First-principles data

Ge₂GaSbTe₅ [R3m, No. 160] by rev-vdW-DF2 (remark: doubtful) -> density of electronic states g(E) within roughly 0.2 eV on either side of the Fermi level 0.400 states/eV per atom
Cu₄Al₃ [C2/m, No. 12] by DFT-PBEsol -> density of electronic states g(E) within roughly 0.2 eV on either side of the Fermi level 0.253 states/eV per atom